{"compound": "Rb2MgHfO2F4", "space_group": "P4/mmm, no. 123", "method": "G₀W₀@r2SCAN", "calculated excess of the least direct gap over the band gap by G0W0, before the exciton [eV]": 0.64}
{"compound": "cesium palladium telluride (Cs2PdTe2)", "space_group": "Immm, no. 71", "system": "H_i center", "method": "r2SCAN+rVV10, against HSE06's band edges", "defect's donor level, below the conduction-band bottom [eV]": 0.82, "defect's deepest level, from the nearer band edge [eV]": 0.49, "formation energy of interstitial H⁺ at the valence-band top [eV]": 1.11}
{"compound": "LuCdAsSe (10-10)", "space_group": "P63mc, no. 186", "method": "r2SCAN+rVV10", "surface energy [J/m2]": 0.66}
{"compound": "CsNi4Rh4Zn2As4", "space_group": "P4/mmm, no. 123", "method": "r2SCAN+rVV10", "remark": "the magnetic order is undecided", "magnetic moment [μB/atom]": 0.03}
{"compound": "nickel manganese thorium nitride (Ni2Mn2Th5N9)", "space_group": "Immm, no. 71", "method": "r2SCAN+rVV10", "density [g/cm³]": 10.53, "energy above competing phases [meV/atom]": 28, "cohesive energy [eV/atom]": 6.52, "states at Fermi level [per eV per atom]": 0.15}
{"compound": "SrNb2O4", "space_group": "Pnma", "method": "r²SCAN", "volume [Å³/atom]": 12.3}
{"compound": "LaTa3O9", "space_group": "P63/m", "method": "r²SCAN", "calculated band gap [eV]": 4.27, "lab value": "LaTa3O9 (perovskite): band gap 3.87 eV"}
{"compound": "barium tungsten sulfide (BaWS4)", "space_group": "I41/a, no. 88", "method": "HSE06+D3", "volume [Å³/atom]": 27.1}
{"compound": "sodium manganese oxide (NaMn3O7)", "space_group": "R-3, no. 148", "method": "r²SCAN", "density [g/cm³]": 3.81, "energy above competing phases [meV/atom]": 81, "cohesive energy [eV/atom]": 4.65}
{"compound": "stannite Cu2ZnSiTe4", "space_group": "I-42m", "method": "PBEsol", "shear modulus [GPa]": 27, "Young's modulus [GPa]": 69}
{"compound": "barium lutetium oxide (Ba3Lu2O6)", "space_group": "I4/mmm, no. 139", "method": "HSE06", "calculated least direct gap [eV]": 3.87, "calculated band gap with spin-orbit coupling [eV]": 3.87}
{"compound": "iron aluminum boride (Fe2AlB4)", "space_group": "Immm, no. 71", "method": "r²SCAN", "volume [Å³/atom]": 8.2}
{"compound": "nickel aluminum silicide (Ni3Al3Si4)", "space_group": "Im-3m, no. 229", "method": "r²SCAN", "formation energy [eV/atom]": -0.34}
{"compound": "hafnium niobium silicide (Hf2NbSi2)", "space_group": "P4/mbm, no. 127", "system": "(211) surface plane", "method": "r²SCAN", "surface energy [J/m2]": 2.26}
{"compound": "Mg12Sb3AsN4", "space_group": "P4/mmm, no. 123", "system": "face: (1 1 0), atoms: as cut", "method": "a search for surface states (r2SCAN+rVV10)", "calculated part of the gap that surface states fill [eV]": 1.38}
{"compound": "In5Ga2Al5TeS17", "space_group": "P1, no. 1", "method": "HSE06", "formation energy [eV/atom]": -0.90}